We ran PBEsol on ordered Ge0.2Si0.8 (R3m) (+1.5% biaxial strain in the (0001) plane) and found that its lattice constant a is 3.931 Å, its c-axis length is 47.09 Å, its ρ_calc is 2.924 g/cc, its average nearest-neighbor distance ⟨d_NN⟩ is 2.370 Å, its shortest bond length from Si to its first coordination sphere is 2.350 Å and its longest Si bond length in the first coordination shell is 2.405 Å.
When the lanthanum yttrium titanium oxide LaYTi2O6 (P4/mmm) (at 9 GPa) is calculated with PBEsol, the lattice constant a is 5.410 Å, the c-axis length is 3.814 Å, the ρ_calc is 6.239 g/cc, the average nearest-neighbor distance ⟨d_NN⟩ is 2.066 Å, the shortest bond length from O to its first coordination sphere is 1.907 Å and the longest O bond length in the first coordination shell is 1.913 Å.